Formula	Space group	Case	Theory	Remark	Result
ScThSb	I4/mmm	(001)-oriented surface	RPBE	-	ΔE_N (RPBE) -1.87 eV
Ga₃Co₂₀B₆	Fm3̄m	(111)-oriented surface	RPBE	-	ΔE_N (RPBE) -0.08 eV; ΔE_O (RPBE) -0.28 eV; DFT-RPBE ΔΔE_ads(N − O) 0.21 eV
SnMgLaSb	P4/nmm	(102)-oriented surface	RPBE	-	ΔE_N (RPBE) -0.41 eV
Rh₂MnRe	P4/mmm	(001)-oriented surface	RPBE	-	ΔE_N (RPBE) -1.20 eV; ΔE_O (RPBE) -0.92 eV; DFT-RPBE ΔΔE_ads(N − O) -0.28 eV
PtRuHo₂	Immm	(010)-oriented surface	RPBE	-	ΔE_N (RPBE) -0.69 eV
Li3Ba4SiP2	Pm	(001) surface	RPBE	-	ΔE_N (RPBE) -0.60 eV
Ru₄SiP	P2₁/m	(010)-oriented surface	RPBE	-	ΔE_N (RPBE) -0.44 eV; ΔE_O (RPBE) -0.06 eV; DFT-RPBE ΔΔE_ads(N − O) -0.38 eV
ReMn2Rh3	P4/mmm	(001) surface	RPBE	-	ΔE_N (RPBE) -1.00 eV; ΔE_O (RPBE) -0.89 eV; DFT-RPBE ΔΔE_ads(N − O) -0.11 eV
Cu₂Tb₂Te	P6̄m2	(0001)-oriented surface	RPBE	-	ΔE_N (RPBE) -1.49 eV
antiperovskite SnLa₃C	-	(100)-oriented surface	RPBE	-	ΔE_N (RPBE) -1.48 eV
Sn₃Rh₃ZrTh₂	Amm2	(102)-oriented surface	RPBE	-	ΔE_N (RPBE) -1.27 eV
PdTbSb₂	P4/nmm	(001)-oriented surface	RPBE	-	ΔE_N (RPBE) 0.42 eV
Ga₂NiCe	Cmcm	(131)-oriented surface	RPBE	-	ΔE_N (RPBE) -0.98 eV
half-Heusler ZnNiSb	-	(111)-oriented surface	RPBE	-	ΔE_N (RPBE) 1.69 eV
Ba₂LiP	P6₃/mmc	(0001)-oriented surface	RPBE	-	ΔE_N (RPBE) -1.19 eV
Rh₆SmAs₄	P6̄m2	(202̄1)-oriented surface	RPBE	-	ΔE_N (RPBE) 0.09 eV; ΔE_O (RPBE) -0.19 eV; DFT-RPBE ΔΔE_ads(N − O) 0.28 eV
Ru₃HoB₂	P6/mmm	(101̄0)-oriented surface	RPBE	-	ΔE_N (RPBE) -1.27 eV
PbNi₂Er₂	Cmmm	(010)-oriented surface	RPBE	-	ΔE_N (RPBE) -0.78 eV
ReB2-type WB2	P63/mmc	(10-10) surface	RPBE	-	ΔE_N (RPBE) -1.31 eV; ΔE_O (RPBE) -1.75 eV; DFT-RPBE ΔΔE_ads(N − O) 0.44 eV
SnCoZr	Pnma	(101)-oriented surface	RPBE	-	ΔE_N (RPBE) -1.27 eV
InNiLa	C2/m	(100)-oriented surface	RPBE	-	ΔE_N (RPBE) -0.97 eV
MnZrP	Pnma	(001)-oriented surface	RPBE	-	ΔE_N (RPBE) -1.79 eV
Zn₂Cu₃Sr	P6/mmm	(101̄0)-oriented surface	RPBE	relaxed again to a volume 8% larger than its try's	ΔE_N (RPBE) 0.15 eV
ReZrGe	P6̄2m	(112̄1)-oriented surface	RPBE	-	ΔE_N (RPBE) -1.78 eV
LaNiP	P63/mmc	(10-12) surface	RPBE	-	ΔE_N (RPBE) -0.62 eV
TcW₄P₅	C2	(100)-oriented surface	RPBE	-	ΔE_N (RPBE) -0.01 eV
AgMgSrNa	P4/nmm	(001)-oriented surface	RPBE	-	ΔE_N (RPBE) 0.28 eV
Ir₂TbB₂	Fddd	(111)-oriented surface	RPBE	-	ΔE_N (RPBE) -1.13 eV; ΔE_O (RPBE) -1.54 eV; DFT-RPBE ΔΔE_ads(N − O) 0.41 eV
GdIr2P	P6222	(10-10) surface	RPBE	-	ΔE_N (RPBE) -0.18 eV; ΔE_O (RPBE) -0.83 eV; DFT-RPBE ΔΔE_ads(N − O) 0.65 eV
ThIrSi	I41md	(112) surface	RPBE	-	ΔE_N (RPBE) -1.47 eV
ScNiSi	Pnma	(101) surface	RPBE	-	ΔE_N (RPBE) -0.89 eV
Ir₂Rh₂Os	C2/m	(211̄)-oriented surface	RPBE	-	ΔE_N (RPBE) -0.48 eV; ΔE_O (RPBE) 0.37 eV; DFT-RPBE ΔΔE_ads(N − O) -0.85 eV